formula & space group & functional & remark & excess enthalpy over a mechanical mixture of R3m GaAlSb$_{2}$ and R3m GaAlAs$_{2}$ [meV/atom] \\
\hline
ordered Ga$_{0.5}$Al$_{0.5}$Sb$_{0.5}$As$_{0.5}$ & Pm, monoclinic & DFT-PBE & doubtful: it includes the strain energy of another functional's geometry & 30.45 \\